Calculated properties

According to r2SCAN on r2SCAN+rVV10 geometries, the adsorbed product of the step O-WCl4* + H2S → O-WCl3(SH)* + HCl (earlier: WCl5 binds at O-H and loses Cl as HCl) on α-cristobalite SiO₂ (101) with silanol number α_OH = 4.9 nm⁻² (single silanols) (surface coverage 0.61 nm⁻²) (remark: the product may have lower forms) has an adsorbate-induced vacuum level shift relative to the adsorbate-free surface of -0.06 eV.
According to LAK with a full core hole on r2SCAN geometries, an O atom (neighbours Ga at 1.88 Å (which has 4 O), Ga at 1.94 Å (4 O), In at 2.23 Å (6 O), In at 2.31 Å (6 O)) in indium gallium oxide (amorphous, 1 In per 2 Ga) (melt-quench model no. 3, without defects, 1 eV smearing, energy calibration from the experimental ZnO peak position) (remark: such values missed their lab check; a learned potential made the glass) has an onset energy of the oxygen K-edge NEXAFS spectrum at the 0.25 Mb level of 533.03 eV, a spectral centroid E_c of the oxygen K-edge absorption in the range 528 to 548 eV of 538.45 eV, a location of the 1st of 2 maxima in the O K-edge absorption cross-section of 534.5 eV and an E_peak (O K-edge XAS, 2nd of 2 peaks) of 537.2 eV.
According to DFT-HSE06, N_O-Hᵢ in alpha-quartz germanium oxide [P3₁21] (lowest-energy configuration for each charge state) (remark: the supercell may bias an open shell's anisotropy; not checked against measurements) has a formation enthalpy change ΔH_f of the defect (q = +1, E_F = E_VBM) at -1.5% hydrostatic volumetric strain of 5 meV, a formation enthalpy change ΔH_f of the defect (q = +1, E_F = E_VBM) at +1.5% hydrostatic volumetric strain of -5 meV, a ΔE_form (-2% biaxial strain, (001) plane, q = +1, E_F at VBM) of 1 meV, a ΔE_form (+2% biaxial strain, (001) plane, q = +1, E_F at VBM) of 16 meV, a formation energy at -1% strain under [100] uniaxial stress relative to the unstrained crystal, charge state +1, energetically most favourable orientation, Fermi level at the valence band maximum of -14 meV and a formation energy at +1% strain under [100] uniaxial stress relative to the unstrained crystal, charge state +1, energetically most favourable orientation, Fermi level at the valence band maximum of -12 meV.
According to r2SCAN molecular dynamics, the recoil ejection of O from the surface of bare tetragonal SrTiO3(001), TiO2-ended (kick along the outward normal to the O atom, which has 2 O-Sr and 2 O-Ti bonds to the surface and is outermost, 1.21 nm² cell at 0 K, one trajectory after a recoil of 10.23 eV) has a magnetization integrated over the atomic spheres of the O at 54.08 fs of 1.14 μB and a magnetization integrated over the atomic spheres of the O at 69.53 fs of 1.26 μB.
According to DFT-HSE06, Be_Ga-Va_Ga in monoclinic gallia (charge -1, spin 1/2, on the Ga site with 4 O at a mean 1.84 Å and the Ga site with 6 O at a mean 2.00 Å, about C1 symmetry, nucleus: Ga with 6 O at 1.89 to 2.20 Å, 2.2 Å from the atom with the most spin) (remark: this charge is never the stable one; the ground state is unsure; the isotropic part lacks core polarization) has a gallium-69 contact hyperfine constant of -18.5 MHz and an axial hyperfine coupling constant b of ⁶⁹Ga (with A∥ = a + 2b) of 1.29 MHz.
According to ωB97X-D3(BJ), gaseous LaH(tBu)2⁺ (doublet, cation of: bis(tert-butyl)hydridolanthanum) has a lowest Hirshfeld spin population on one tert-butyl ligand of 0.02 and a highest Hirshfeld spin population on one tert-butyl ligand of 0.86.
According to HSE06 on r2SCAN geometries, β-Ga2O3 (C2/m) with P on 4.17% of the Ga sites (1.6×10²¹ cm⁻³) (periodic array of neutral dopants, site beside 4 O, at the undoped r2SCAN lattice, site symmetry m, no spin-orbit coupling) (remark: not checked against measurements; another form is close in energy, and other methods may prefer it) has a computed centroid of the P s-derived gap state above the VBM of 2.78 eV, a computed lower edge of the P s gap level relative to the VBM of 2.73 eV, a computed top of the phosphorus s level in the band gap relative to the valence band maximum of 2.84 eV, an occupation of the in-gap P s state of 100 % and a projected weight on P of the P s-orbital gap state of 35 %.
According to DFT-r2SCAN, an O atom (bonded to 2 In and 1 Ga; 3.43 Å from the defect) at an O vacancy holding one H (charge +1; as H on metal; the missing O was bonded to 2 In and 1 Zn; nearest metals In at 2.1 Å, Zn at 2.5 Å, Zn at 2.6 Å, In at 2.7 Å and Zn at 3.2 Å) in amorphous phase of In-Ga-Zn-O with 2:1:2 cation stoichiometry (remark: not checked against measurements; a learned potential made the glass; without the cell's charged background, about 0.2 eV higher per unit of positive charge; with the core hole its sign may differ) has an O 1s binding energy shift without final-state effects, relative to the O average in the defect-free film of 0.41 eV and an initial-state O 1s core-level binding energy shift relative to the same atom in the defect-free structure of 0.00 eV.